Calculated properties

RPBE//r2SCAN+rVV10 gives the reaction Li* + F* + CH3COOH(g) → Li vacancy + Li(CH3COO)(g) + HF(g) at a top Li atom (originally bonded to 5 F) on LiF surface with (100) orientation (1.18 nm² cell) (remark: r2SCAN+rVV10 missed its lab check on which materials etch) an energy change of the overall reaction per etched atom of 2.94 eV. r2SCAN+rVV10 gives the reaction Sn* + 4 F* + 2 SiBr4(g) → Sn vacancy + SnF2Br2(g) + 2 SiFBr3(g) at a top Sn atom (originally bonded to 6 F) on SnF4 surface with (001) orientation (1.65 nm² cell) (remark: this method missed its lab check on which materials etch) an energy change of the overall reaction per etched atom of 2.30 eV. ωB97M-V//r2SCAN+rVV10 gives the reaction Zn* + 2 F* + CH4(g) → Zn vacancy + ZnF(CH3)(g) + HF(g) at a top Zn atom (originally bonded to 5 F) on ZnF2 surface with (101) orientation (1.32 nm² cell) (remark: r2SCAN+rVV10 missed its lab check on which materials etch) an energy change of the overall reaction per etched atom of 4.19 eV. rev-vdW-DF2//r2SCAN+rVV10 predicts that the reaction Ba* + 2 F* + 2 CH3OH(g) → Ba vacancy + Ba(OCH3)2(g) + 2 HF(g) at a top Ba atom (originally bonded to 7 F) on BaF2 surface with (111) orientation (1.48 nm² cell) (remark: r2SCAN+rVV10 missed its lab check on which materials etch) has an energy change of the overall reaction per etched atom of 6.96 eV. r2SCAN+rVV10 gives the reaction Zr* + 4 F* + 2 Htfac(g) → ZrF2(tfac)2(g) + 2 HF(g) (tfac = trifluoroacetylacetonate) at the added Zr atom (originally bonded to 6 F) on β-ZrF4(100) carrying one extra ZrF4 formula unit (1.54 nm² cell) (remark: this method missed its lab check on which materials etch) an energy change of the overall reaction per etched atom of 1.62 eV. r2SCAN+rVV10 gives the reaction Mg* + 2 F* + 2 CF3COOH(g) → Mg vacancy + Mg(CF3COO)2(g) + 2 HF(g) at a top Mg atom (originally bonded to 5 F) on MgF2 surface with (110) orientation (1.58 nm² cell) (remark: this method missed its lab check on which materials etch) an energy change of the overall reaction per etched atom of 5.26 eV. HSE06-D3(BJ)//r2SCAN+rVV10 gives the etch reaction SrF2(s) + 2 HCOOH(g) → Sr(HCOO)2(g) + 2 HF(g) of bulk SrF2 crystal [Fm-3m] (remark: only r2SCAN+rVV10 has a lab check's verdict) an energy change of the overall reaction per etched atom of 3.74 eV. r2SCAN+rVV10 gives the etch reaction CoF2(s) + CH4(g) → CoF(CH3)(g) + HF(g) of bulk CoF2 crystal [P42/mnm] an energy change of the overall reaction per etched atom of 4.65 eV.